crystal & space group & theory & result \\
\hline
GdGaO3 & Pnma & r²SCAN & V/N 11.2 Å³ per atom \\
OTi2Zr & Cmmm, #65 & r²SCAN & E_form -1.56 eV/atom \\